Calculated properties

CoNiBe2 [Fm-3m] (reaction: uptake_O2) was studied in the RPA on a reaction (on r2SCAN's orbitals), where its −ΔE_RPA for O2 uptake equals 11.22 eV per molecule.